DFT results

reaction [Al(H2O)6]³⁺ + C6H4O2²⁻ ⇌ [Al(C6H4O2)(H2O)4]⁺ + 2 H2O in aqueous solution, ligand, in any protonation state: catecholate / ωB97M-V/C-PCM//B3LYP-D4 with no outer waters (remark: the same calculation in ωB97M-V/SMD missed its lab check) / log10 of the binding constant at 25 °C 57.5
[Al(H2O)6]^3+ + SO4^2- = [Al(SO4)(H2O)5]^+ + H2O (aqueous), ligand, in any protonation state: sulfate / ωB97M-V/C-PCM//B3LYP-D4 with no outer waters (remark: the same calculation in ωB97M-V/SMD missed its lab check) / log10 of the binding constant at 25 °C 28.1
complexation equilibrium [Cu(H2O)6]²⁺ + C5H7O2⁻ ⇌ [Cu(C5H7O2)(H2O)4]⁺ + 2 H2O in water, ligand, in any protonation state: acetylacetonate / ωB97M-V/C-PCM//B3LYP-D4 with no outer waters (remark: the same calculation in ωB97M-V/SMD missed its lab check) / log10 of the binding constant at 25 °C 25.4
ligand substitution [Zn(H2O)6]²⁺ + CH3O3S⁻ ⇄ [Zn(CH3O3S)(H2O)5]⁺ + H2O in aqueous medium, ligand, in any protonation state: methanesulfonate / LC-ωPBE-D3(BJ)/SMD//B3LYP-D4 with no outer waters (remark: the same calculation in ωB97M-V/SMD missed its lab check; the method's mean absolute error on like measurements is 8.8 log units) / log10 of the binding constant at 25 °C 1.4
[BiF3(H2O)2] + F⁻ = [BiF4(H2O)]⁻ + H2O in water / DLPNO-CCSD(T)/CBS//B3LYP-D4 plus ωB97M-V/SMD solvation with no outer waters (remark: the same calculation in ωB97M-V/SMD missed its lab check; the method's mean absolute error on like measurements is 9.5 log units) / log10 of the binding constant at 25 °C 12.9
[Zn(H2O)6]²⁺ + C4H5NO4²⁻ = [Zn(C4H5NO4)(H2O)3] + 3 H2O (aqueous), ligand, in any protonation state: iminodiacetate / ωB97M-V/SMD//B3LYP-D4 with no outer waters (remark: this method missed its lab check; the method's mean absolute error on like measurements is 8.1 log units) / log10 of the binding constant at 25 °C 19.7 / standard Gibbs energy of reaction at 25 °C -112.4 kJ/mol
[In(H2O)6]³⁺ + CH5N ⇌ [In(CH5N)(H2O)5]³⁺ + H2O in water, ligand, in any protonation state: methylamine / r2SCAN-D4/SMD//B3LYP-D4 with no outer waters (remark: the same calculation in ωB97M-V/SMD missed its lab check; the method's mean absolute error on like measurements is 8.8 log units) / log10 of the binding constant at 25 °C 6.8
ligand exchange [Bi(H2O)8]³⁺ + Cl⁻ → [BiCl(H2O)7]²⁺ + H2O in water / ωB97M-V/SMD//B3LYP-D4 with 12 explicit outer waters plus a DLPNO-CCSD(T) correction found without them (remark: the same calculation in ωB97M-V/SMD missed its lab check; the method's mean absolute error on like measurements is 2.3 log units) / log10 of the binding constant at 25 °C 3.3